Calculated properties

With r2SCAN+rVV10, we obtain for NaPtCl5 (C2/c) a calculated smallest valence-to-conduction band separation at the same k-point of 0.57 eV and a calculated band-gap energy (incl. SOC) of 0.66 eV.
Calculations on RbWO(P<sub>2</sub>O<sub>7</sub>) (#14) with hybrid DFT (HSE06) yield a calculated smallest valence-to-conduction band separation at the same k-point of 3.02 eV.
Calculations on Ni<sub>3</sub>GeS<sub>4</sub> (#5) with DFT (r2SCAN) yield a calculated smallest valence-to-conduction band separation at the same k-point of 0.22 eV.
Calculations on LaFeO<sub>3</sub> (#74) with hybrid DFT (HSE06) yield a calculated smallest valence-to-conduction band separation at the same k-point of 3.68 eV.
With hybrid DFT (HSE06), we obtain for K<sub>3</sub>TlCe<sub>2</sub>Se<sub>6</sub> (#12) a calculated smallest valence-to-conduction band separation at the same k-point of 1.19 eV, a calculated band-gap energy (incl. SOC) of 1.04 eV and a calculated direct gap E<sub>g</sub>,dir with spin-orbit coupling included of 1.04 eV.
Calculations on Ca<sub>3</sub>IrO<sub>6</sub> (#148) with hybrid DFT (HSE06) yield a calculated smallest valence-to-conduction band separation at the same k-point of 2.25 eV.
With hybrid DFT (HSE06), we obtain for BaSiH6 (R-3m) a calculated smallest valence-to-conduction band separation at the same k-point of 4.10 eV and a calculated band-gap energy (incl. SOC) of 3.03 eV.
With r2SCAN+rVV10, we obtain for C<sub>11</sub>H<sub>18</sub>Cl<sub>3</sub>N<sub>2</sub>NbO<sub>2</sub> (#2) a calculated smallest valence-to-conduction band separation at the same k-point of 1.47 eV.
Calculations on Y<sub>2</sub>UO<sub>6</sub> (#71) with hybrid DFT (HSE06) yield a calculated smallest valence-to-conduction band separation at the same k-point of 3.19 eV, a calculated band-gap energy (incl. SOC) of 2.99 eV and a calculated direct gap E<sub>g</sub>,dir with spin-orbit coupling included of 3.09 eV.
With hybrid DFT (HSE06), we obtain for Ba2ZnP2 (Ibam) a calculated smallest valence-to-conduction band separation at the same k-point of 1.39 eV and a calculated band-gap energy (incl. SOC) of 1.22 eV.
With hybrid DFT (HSE06), we obtain for Ca<sub>2</sub>FePtO<sub>6</sub> (#14) a calculated smallest valence-to-conduction band separation at the same k-point of 0.85 eV.
With hybrid DFT (HSE06), we obtain for NbMoS<sub>4</sub> (#6) a calculated smallest valence-to-conduction band separation at the same k-point of 0.74 eV.
Calculations on PrCdAsO (#129) with hybrid DFT (HSE06) (remark: 4f levels left out) yield a calculated smallest valence-to-conduction band separation at the same k-point of 1.71 eV.
Calculations on SrCu<sub>4</sub>Sn (#216) with hybrid DFT (HSE06) yield a calculated smallest valence-to-conduction band separation at the same k-point of 1.09 eV, a calculated band-gap energy (incl. SOC) of 0.38 eV and a calculated direct gap E<sub>g</sub>,dir with spin-orbit coupling included of 1.05 eV.
Calculations on Ag<sub>2</sub>PdF<sub>5</sub> (#71) with hybrid DFT (HSE06) yield a calculated smallest valence-to-conduction band separation at the same k-point of 2.42 eV.
Calculations on Cs<sub>2</sub>WCl<sub>4</sub>F<sub>2</sub> (#12) with hybrid DFT (HSE06) yield a calculated smallest valence-to-conduction band separation at the same k-point of 1.87 eV.
With hybrid DFT (HSE06), we obtain for Rb<sub>5</sub>YbO<sub>4</sub> (#59) a calculated smallest valence-to-conduction band separation at the same k-point of 3.02 eV.
With hybrid DFT (HSE06), we obtain for Cs<sub>2</sub>CuCl<sub>5</sub> (#107) a calculated smallest valence-to-conduction band separation at the same k-point of 1.34 eV and a calculated band-gap energy (incl. SOC) of 1.06 eV.
Calculations on Rb<sub>2</sub>AgInF<sub>6</sub> (#225) with hybrid DFT (HSE06) yield a calculated smallest valence-to-conduction band separation at the same k-point of 3.73 eV and a calculated band-gap energy (incl. SOC) of 3.68 eV.
Calculations on PbAmI4 (C2/m, monoclinic) with hybrid DFT (HSE06) yield a calculated smallest valence-to-conduction band separation at the same k-point of 1.89 eV.
With hybrid DFT (HSE06), we obtain for K<sub>2</sub>Co<sub>2</sub>F<sub>7</sub> (#40) a calculated smallest valence-to-conduction band separation at the same k-point of 1.96 eV.
With hybrid DFT (HSE06), we obtain for BiAlV<sub>2</sub>O<sub>8</sub> (#164) a calculated smallest valence-to-conduction band separation at the same k-point of 4.09 eV, a calculated band-gap energy (incl. SOC) of 3.25 eV and a calculated direct gap E<sub>g</sub>,dir with spin-orbit coupling included of 3.42 eV.
Calculations on Ra2La2Mn4O11 (Cmmm) with hybrid DFT (HSE06) yield a calculated smallest valence-to-conduction band separation at the same k-point of 2.47 eV and a calculated band-gap energy (incl. SOC) of 1.64 eV.
With hybrid DFT (HSE06), we obtain for CaGa2I6 (R3) a calculated smallest valence-to-conduction band separation at the same k-point of 3.44 eV, a calculated band-gap energy (incl. SOC) of 3.22 eV and a calculated direct gap E<sub>g</sub>,dir with spin-orbit coupling included of 3.32 eV.